Computed values

According to r²SCAN, a neutral vacant N site (VN) (next to 1 Al and 3 Ga) in Al₃AsGaN₃ in P3m1 (32 atoms per supercell, pure elements as reference) has a formation enthalpy of 3.72 eV. At the r2SCAN+D3(BJ) level, a neutral S-on-Zr antisite (SZr) in Hf₂NbS₁₀Zr₂ in P3̄m1 (45 atoms per supercell, pure elements as reference) shows a formation enthalpy of 6.99 eV. According to r²SCAN, Se substituting for S (SeS) in a sheet of hafnium disulfide (HfS₂) (on 1 of 24 sublattice sites) has a substitution energy E_sub of 0.41 eV. At the r²SCAN level, P substituting for Cu (PCu) in chalcopyrite copper aluminum ditelluride (on 1 of 8 sublattice sites) shows a c-axis lattice parameter of 12.24 Å, a mean dopant-site bond length (CN = 4) of 2.721 Å and a ΔV/V (per-atom volumes) of 1.054 %. According to r²SCAN, a neutral vacant S site (VS) in Cs₄SSe in R3̄m (24 atoms per supercell, pure elements as reference) has a formation enthalpy of 4.23 eV. At the WC level, NbPtSi in Pnma shows a near-Fermi-level density of states (DOS, window half-width ≈ 0.4 eV) of 0.574 states/eV per atom. At the r²SCAN level, the (100) face of FrH₂Na in P4/nmm (13.5 Å thick) shows a theoretical bandgap of 3.08 eV. At the HISS+SOC level, the (100) surface of KLi2Sb in Pmmn (14.2 Å film) (remark: doubtful: it includes the strain energy of another functional's geometry) shows a surface formation energy of 0.52 J/m^2. According to HSE06+D3(BJ), a neutral Se interstitial (Seᵢ) in Hf₂S₄Se₂Sn in Cm (27 atoms per supercell, pure elements as reference) (remark: doubtful: it includes the strain energy of another functional's geometry) has a formation enthalpy of 1.15 eV. According to r2SCAN+rVV10, the (110) surface of HgZnTe2 in I-42d (13.4 Å film) has a surface formation energy of 0.35 J/m^2. At the r²SCAN level, Li substituting for Zn in Zr5ZnSb3 in P63/mcm (1 in 4) shows an a-axis length of 8.637 Å, a c-axis lattice parameter of 5.850 Å, a mean dopant-site bond length (CN = 8) of 2.815 Å and a ΔV/V (per-atom volumes) of -0.025 %. According to mBEEF, Cr substituting for Mn (CrMn) in MnMoNbTa in P4mm (on 1 of 8 sublattice sites) (remark: doubtful: it includes the strain energy of another functional's geometry) has a substitution energy E_sub of 0.31 eV. According to HSE12, the (100) surface of Ca3Al2Si2 in Immm (10.2 Å film) has a theoretical bandgap of 0.00 eV. According to HISS, the (112̄0) face of InSbSn in P6₃mc (4.2 Å thick) (remark: doubtful: it includes the strain energy of another functional's geometry) has a surface formation energy of 0.36 J/m^2. At the GGA-PBEsol level, the (001) face of rhodium germanide (RhGe) in Pnma (6.5 Å thick) shows a surface formation energy of 1.78 J/m^2. According to N12, Br₂CdI₂Pb in C2/m has a hole conductivity effective mass (directional harmonic mean) of 0.856 mₑ.